DFT results

La(OH)Br2 (P21/m) / r2SCAN+rVV10 shifted to the HSE06 gap / zero-frequency electronic refractive index: 1.95 / optical permittivity ε_opt: 3.79 / refractive index at 589 nm: 1.99 / Δn (long-wavelength limit): 0.023 / birefringence at 589 nm: 0.022 / Abbe number (νd): 34
CsCeS2Cl (P21/m) / r2SCAN+rVV10 shifted to the HSE06 gap / zero-frequency electronic refractive index: 2.14 / optical permittivity ε_opt: 4.59 / refractive index at 589 nm: 2.37 / Δn (long-wavelength limit): 0.342 / birefringence at 589 nm: 0.534 / energy at which direct absorption first reaches 1 per micrometre: 2.59 eV